Computed values

At the PBEsol level, TaIrCo₄ intermetallic in No. 216 (ε_biax = -1.5% in the (001) plane) shows an energy difference ΔE with respect to the unstrained lattice of 7.735 meV/atom and an average in-plane stress (σxx + σyy)/2 (tensile > 0) of -6.711 GPa.